Calculated properties

1. YScH2Cl4 (P-6m2): r²SCAN+rVV10 V/N 18.1 Å³ per atom
2. Dy(NO3)3 (P21/c): r²SCAN+rVV10 V/N 12.1 Å³ per atom
3. Ba2CeAg2S5 (C2/m): r²SCAN+rVV10 V/N 25.2 Å³ per atom
4. La2MnRh3Sb4 (P-4m2): r²SCAN V/N 22.2 Å³ per atom